## KTi2W2N5 (R-3m, rhombohedral)
r²SCAN results
shear modulus μ: 149 GPa
Young's modulus: 370 GPa

## AgBiS2 (Fd-3m)
r2SCAN+rVV10 results
shear modulus μ: 20 GPa
Young's modulus: 56 GPa